When the MoI$_4$ + CH$_3$OH → Mo(CH$_3$O)I$_3$ + HI protolysis transition state in the gas phase (on the triplet surface) is calculated with ωB97X-D3(BJ), the d(Mo–I) of the breaking bond is 2.90 Å, the Mo-I Mayer bond order (breaking bond) is 0.57, the d(H–O) of the breaking bond is 1.45 Å, the H-O Mayer bond order (breaking bond) is 0.17, the r_Mo–O (forming bond) is 1.92 Å and the Mayer bond order of the forming Mo-O bond is 0.77.
We ran DFT-HSE06 on Ni on Ge's site in rutile GeO2 [P42/mnm] and found that its Ni–O nearest-neighbour bond length for charge 0 is 1.86 Å, its nickel displacement from the lattice site in the 0 charge state is 0.00 Å, its Ni–O nearest-neighbour bond length for charge -1 is 1.88 Å, its nickel displacement from the lattice site in the -1 charge state is 0.00 Å, its Ni–O nearest-neighbour bond length for charge -2 is 1.99 Å and its nickel displacement from the lattice site in the -2 charge state is 0.00 Å.
When a regular Si-O bond near the interface of SiO2 on Si0.5Ge0.5(001) strained to Si (0.8 Å into the amorphous SiO2 from interface 1, total charge 0, reaction: among the atoms of Si-O + H2O, a step that breaks O-H and forms Si-O, Si-O and O-H) is calculated with HISS (remark: one path at one site in one model; a more direct path may be much lower; not checked against measurements), the ΔE‡ (forward) is 2.33 eV and the reverse reaction barrier is 0.87 eV.
We ran LAK on r2SCAN geometries on an H atom (neighbours In at 1.99 Å (which has 5 O), In at 2.06 Å (5 O); nearest O at 2.58 and 2.63 Å) at interstitial H (charge -1; as H on metal; nearest metals In at 2.0 Å, In at 2.1 Å, In at 2.8 Å, In at 3.0 Å and Zn at 3.0 Å) in amorphous In-Zn oxide (In:Zn = 2:1) (remark: such values missed their lab check, which had only other elements; a learned potential made the glass; usually not the lowest form at this charge; includes a lasting rearrangement of the glass) and found that its C_Q(²H) is 0.046 MHz and its electric field gradient asymmetry parameter is 0.08.
When hexafluoroacetylacetone (enol) adsorbed on a free monolayer of WS2 (molecularly adsorbed at 0.72 per nm²) is calculated with r2SCAN+rVV10, the substrate deformation energy E$_{def}$,sub is 0.00 eV, the E$_{def}$(adsorbate) is 0.02 eV, the adsorbate-surface interaction energy E$_{int}$ at the adsorbed geometry is -0.60 eV and the nonlocal dispersion contribution to the adsorption energy is -0.46 eV.
We ran TASK on r2SCAN geometries on heavily doped ZnSe (F-43m) with 3.12% substitution of Se by N ([N] = 6.9×10²⁰ cm⁻³) (periodic dopants in the neutral charge state, lattice vectors of the r2SCAN-relaxed undoped host, spin-orbit effects omitted) (remark: not checked against measurements) and found that its rigid-band E$_V$ − E$_F$ of the undoped host at the same hole density is 0.145 eV and its density of states at the Fermi energy for a rigid-band model of the pristine host with equal hole density is 7.2e+21 per eV per cm³.
When the removal of one surface atom as GaBr(g) on initially bare GaAs(110), after adsorbing 4.4 Br per nm² (1.35 nm² cell) is calculated with rev-vdW-DF2//r2SCAN+rVV10 (remark: not checked against measurements; a rebuilt layer, which a real surface needn't reach; an upper bound), the lowest removal energy found among the sites, with any ligands supplied by the surface is 2.54 eV.
We ran HISS on Nb on Zr's site in monoclinic ZrO2 [P21/c] (net spin 1 μB at charge 0 and 2 μB at charge -1) (remark: such barriers missed their lab check, and real ones can be far lower) and found that its activation barrier for capture of an electron at charge 0, Marcus model is 0.01 eV.
We ran r2SCAN+rVV10 on the reaction OH* + H2O2 → OOH* + H2O (surface group's replacement) on hydroxylated hexagonal La$_2$O$_3$(0001) (10.0 OH nm⁻²) (surface cell area 1.20 nm²) (remark: the product isn't quite the equation's) and found that its ΔE$_{ZPE}$ of the overall reaction, from separated reactants to separated products is -0.05 eV.
We ran HSE06 on r2SCAN geometries on an O atom (bonded to 1 In, 1 Ga and 2 Zn; 3.48 Å from the defect) at interstitial H (charge +1; as a hydroxyl; nearest metals Zn at 2.4 Å, In at 2.6 Å, In at 2.7 Å, Zn at 2.9 Å and Zn at 3.0 Å) in a-In–Ga–Zn–O with cation ratio In:Ga:Zn = 1:1:2 (remark: such values missed their lab check; a learned potential made the glass) and found that its C_Q (e²qQ/h) of ¹⁷O is -1.59 MHz.
We ran LAK on r2SCAN geometries on an O atom (bonded to 3 In and 1 Zn; 3.07 Å from the defect) at an O vacancy (charge +2; the missing O was bonded to 2 In and 2 Zn; nearest metals Zn at 1.8 Å, In at 2.6 Å, Zn at 2.6 Å, In at 2.7 Å and In at 3.4 Å) in a-In–Ga–Zn–O with cation ratio In:Ga:Zn = 2:1:3 (remark: such values missed their lab check; a learned potential made the glass; includes a lasting rearrangement of the glass) and found that its C_Q (e²qQ/h) of ¹⁷O is -2.39 MHz.
When the elementary step N$_2$O(ad) → NO(ad) + N(ad) on acac-modified Ru(0001) (ligand density 2.5 nm⁻²) (1.59 nm² cell, acac: acetylacetonate) is calculated with r2SCAN+rVV10//rev-vdW-DF2 (remark: the same calculation in rev-vdW-DF2 missed its lab check on clean surfaces' barriers; the clean surface's value is doubtful; the clean surface's cell may differ in width), the transition-state destabilisation relative to the clean surface, both energies referenced to the gas (positive = less stable) is 0.07 eV.
When Re on Ti's site in TiSi [Pnma] is calculated with DFT-r2SCAN, the net Bader charge of rhenium is -0.48 e, the magnetic moment on the Re atom is 0 Bohr magnetons, the trace of the relaxation volume tensor is -4.3 Å³, the minimum Re-Si distance is 2.51 Å and the minimum Re-Ti distance is 3.20 Å.
When the transition state for gas-phase ligand exchange between Sn(CH$_3$)$_2$Cl$_2$ and Al(CH$_3$)$_3$ to give Sn(CH$_3$)$_3$Cl and Al(CH$_3$)$_2$Cl (on the singlet potential energy surface) is calculated with ωB97X-D3(BJ), the d(Sn–Cl) of the breaking bond is 2.49 Å, the Sn-Cl Mayer bond order (breaking bond) is 0.62, the d(Al–C) of the breaking bond is 2.01 Å, the Al-C Mayer bond order (breaking bond) is 0.85, the r_Sn–C (forming bond) is 2.88 Å and the Mayer bond order of the forming Sn-C bond is 0.25.
When MoO$_2$Cl$_2$* → MoO$_2$Cl* + Cl* on Mo(110) already carrying 3.6 × 10¹⁴ CH$_3$/cm² (1.12 nm² surface supercell) is calculated with rev-vdW-DF2 (remark: this method missed its lab check on clean surfaces' barriers), the activation energy (E$_a$) relative to the adsorbed reactant state is 0.50 eV.
We ran transition-state theory on r2SCAN+rVV10 on a single Ru adatom on bare rutile TiO2(110) (remark: this method missed its lab check on barriers; the search for paths was incomplete; the adatom is metastable, as it's lower once it enters or rearranges the surface; assumes that the spin changes freely along the path; depends on the slab's thickness) and found that its hopping rate per path in the easiest direction at 25 °C is 2.1e+08 s⁻¹, its hopping rate per path in the easiest direction at 100 °C is 1.6e+09 s⁻¹, its hopping rate per path in the easiest direction at 250 °C is 1.7e+10 s⁻¹ and its hopping rate per path in the easiest direction at 400 °C is 6.1e+10 s⁻¹.
When B adsorbed on Si-terminated ZrSi$_2$(021) (axes c < a < b, 1.6 B atoms/nm², most stable site) is calculated with r2SCAN+rVV10 on rescaled rev-vdW-DF2 geometries (remark: the same calculation in rev-vdW-DF2 missed its lab check on pure metals), the E$_{ads}$(B) vs. BH$_3$(g) − 3/2 H$_2$(g) (exothermic if < 0) is -0.75 eV.
When in-plane diffusion of the F interstitial within the (110) twin boundary in MnP-type NiSi is calculated with DFT-PBEsol (remark: not checked against measurements; a path might leave an antisite behind; some host atoms leave their sites in the lowest form), the migration barrier E$_m$, [001] direction is 1.03 eV, the migration barrier E$_m$, [1$\bar{1}$0] direction is 1.03 eV, the migration barrier along the easiest direction, referenced to bulk is 0.56 eV and the migration barrier in the easiest direction minus the bulk's, plus the segregation energy is -0.36 eV.
When an O atom (bonded to 3 In; to 3 In and 1 Zn without the defect; 3.95 Å from the defect) at interstitial H (charge -1; as a hydroxyl; nearest metals Zn at 2.5 Å, Zn at 2.6 Å, Zn at 2.7 Å, Zn at 2.7 Å and Zn at 2.8 Å) in amorphous In-Zn oxide (In:Zn = 1:3) is calculated with DFT-r2SCAN (remark: such values missed their lab check; a learned potential made the glass; it may ionize in a larger cell; metals trap two of the electrons, and in HSE06 such forms are almost never as stable as charge +1; includes a lasting rearrangement of the glass), the C_Q (e²qQ/h) of ¹⁷O is 4.62 MHz and the electric field gradient asymmetry parameter is 0.54.
When the gas-phase dissociative ionization e⁻ + Mo(NMe2)4 → Mo(NMe2)3 + NMe2⁺ (rearranged) + 2 e⁻ is calculated with PBE0-D3(BJ)//ωB97X-D3(BJ) (remark: not checked against measurements), the reaction threshold energy from thermochemistry at 0 K is 8.66 eV.
We ran r2SCAN+rVV10 on the etch step (*NH)Si(CH3)3 + HF(g) + H2O(g) → *NH2 + H2O(g) + SiF(CH3)3(g) (HF breaking the last Si-N back bond, with H2O as the proton's relay) on OH-terminated SiO$_2$(101) (α-cristobalite, single silanols, 4.9 OH nm⁻²) (1.63 nm² supercell) and found that its calculated thin-slab energy gap before the reaction step, taking surface states into account is 5.41 eV and its calculated thin-slab E$_{gap}$ incl. surface states after reaction and desorption of any volatile product is 5.57 eV.
When the reaction WOF$_4$* + Si* → WOF$_3$* + SiF* on Si-terminated tetragonal WSi$_2$(112) precovered with 14.5 Si per nm² (1.24 nm² surface supercell) is calculated with r2SCAN+rVV10//rev-vdW-DF2 (remark: the same calculation in rev-vdW-DF2 missed its lab check on clean surfaces' barriers; the surface itself rearranges; the layer rearranges into a higher form than its reference, and a lower one may exist; the search may have missed a lower arrangement of the layer; the clean surface was searched harder than the layer; it binds differently on the clean surface), the transition-state destabilisation relative to the clean surface, both energies referenced to the gas (positive = less stable) is 0.35 eV.
We ran LAK ΔSCF on r2SCAN geometries on the metal atom (of those within 4 Å) whose 1s level changes most at an O vacancy (charge +2) in low-density a-InGaZnO$_4$ (ρ = 4.75 g/cm³) (remark: not checked against measurements; a learned potential made the glass; some sites aren't minima in HSE06; some sites include a lasting rearrangement of the glass) and found that its intersite spread in the chemical shift of the In 3d photoelectron binding energy (1σ, restricted to the 13 sites where that atom is In) is 0.30 eV.
We ran DFT-HSE06 on F_i point defect near the interface of a-HfO$_2$ on a-In$_3$GaZn$_2$O$_8$ (on the a-HfO$_2$ side, 0.6 Å from interface 2, bonds to Hf: 1 at charge +1, 2 at charge -1) (remark: one site in one model; shallow levels aren't counted; includes a wider rearrangement of the stack) and found that its q(E$_F$ = E$_{VBM}$), a-In$_3$GaZn$_2$O$_8$ is 1 e and its q at E$_F$ = E$_{CBM}$ of amorphous In$_3$GaZn$_2$O$_8$ is -1 e.